First-principles data

rev-vdW-DF2 gives the reaction Ru(dmbd)(CO)3* + O* → Ru(CH3C(CH)C(CH2)CH3)(CO)3* + OH* on Ru(0001) precovered with 5.0 O per nm² (1.59 nm² cell, dmbd: 2,3-dimethylbutadiene) a length of the breaking C-H bond in the transition state of 1.37 Å, a d<sub>TS</sub>(H-O), forming bond of 1.28 Å, a magnitude of the imaginary frequency at the transition state in the rigid-slab approximation of 1435 cm^-1, a net QTAIM charge on the adsorbate in the transition state of -1.27 e and a zero-point vibrational energy correction to the forward reaction barrier of -0.15 eV.

rev-vdW-DF2 predicts that the surface reaction CCHCHCCHCHC_ads → CCHCHCCHCC_ads + H_ads on single-crystal Rh(211) has a length of the breaking C-H bond in the transition state of 1.60 Å, a magnitude of the imaginary frequency at the transition state in the rigid-slab approximation of 1105 cm^-1, a net QTAIM charge on the adsorbate in the transition state of -1.05 e and a zero-point vibrational energy correction to the forward reaction barrier of -0.19 eV.

rev-vdW-DF2 predicts that the surface reaction CH<sub>3</sub>NC_ads → CH<sub>2</sub>NC_ads + H_ads on single-crystal W(110) has a length of the breaking C-H bond in the transition state of 1.51 Å, a magnitude of the imaginary frequency at the transition state in the rigid-slab approximation of 915 cm^-1, a net QTAIM charge on the adsorbate in the transition state of -1.38 e and a zero-point vibrational energy correction to the forward reaction barrier of -0.15 eV.

rev-vdW-DF2 gives the surface reaction CH<sub>3</sub>NH<sub>2</sub>_ads → CH<sub>2</sub>NH<sub>2</sub>_ads + H_ads on single-crystal Ir(111) a length of the breaking C-H bond in the transition state of 1.44 Å, a magnitude of the imaginary frequency at the transition state in the rigid-slab approximation of 819 cm^-1, a net QTAIM charge on the adsorbate in the transition state of 0.22 e and a zero-point vibrational energy correction to the forward reaction barrier of -0.16 eV.